Simulation summary

alpha-GaN, Ti-on-Ga substitution by DD-RSH-CAM => r_min(Ti–N), charge state q = +1 1.90 Å, off-center displacement of Ti (charge state +1) 0.02 Å, r_min(Ti–N), charge state q = 0 1.97 Å, off-center displacement of Ti (charge state 0) 0.06 Å